We ran HSE06 at r²SCAN's lattice on a defect pair of C incorporated on the O sublattice and Lu incorporated on the Hf sublattice in baddeleyite-type HfO₂ (defect charge +3, O site with CN = 3, C1 point symmetry) (remark: the structure may be metastable in r2SCAN) and found that its mean distance from C to 2 O neighbours (for the defect's C) is 1.308 Å.